Calculated properties

Y₂FePt₃Ge₄ (P4̄m2), substitutional Ir on the Pt site (4-fold site), on 1 of 12 sublattice sites
functional: r2SCAN
ΔE_sub: 0.19 eV

Bi2InS4Cl (C2/m), (010) surface, 5.8 Å film
functional: r2SCAN
ionisation energy: 5.77 eV

Mn₂CuGe (P4/mmm)
functional: LDA
DOS within ~0.4 eV of EF: 0.713 states/eV per atom
spin polarization around the Fermi energy: -22.88 %
largest atomic spin magnetic moment: 2.599 Bohr magnetons

ScZnSn(010) surface (Pnma), 6.4 Å slab
functional: HSE06
calculated energy gap: 0.00 eV

ordered In₀.₂₅Ga₀.₇₅As₀.₅Sb₀.₅ (Cm)
functional: PBEsol+D3(BJ)
remark: doubtful: it includes the strain energy of another functional's geometry
formation energy per atom: -0.13 eV/atom

Ca₃Ag₂Zn(101) surface (P4/mmm), 13.8 Å slab
functional: r2SCAN
specific surface energy: 0.82 J/m²

TaSe₄ (C2/c), neutral Ar interstitial, supercell of 30 atoms, under selenium-rich conditions
functional: PET-OMat-S (machine-learned potential)
formation energy: 2.02 eV

Mg2NbRh4In (P4/mmm), Ga substituting for In, 1 in 4
functional: PBEsol
DOS within ~0.4 eV of EF: 0.335 states/eV per atom

YNi5B2 (Immm), Hf substituting for Y, 1 in 4
functional: vdW-DF3-opt1
DOS within ~0.4 eV of EF: 0.515 states/eV per atom

Pt₅Ag₃ (C2/m), substitutional Mg on the Ag site (site 1 of 2), on 1 of 9 sublattice sites
functional: r2SCAN
DOS within ~0.4 eV of EF: 0.797 states/eV per atom

MgPtTe (F-43m)
functional: revTPSS
DOS within ~0.4 eV of EF: 0.176 states/eV per atom

Sn₂GeSi₉ (P1)
functional: DD-RSH-CAM
calculated largest energy gap near the Fermi level: 0.627 eV
calculated energy separation between the highest filled and lowest empty states: 0.627 eV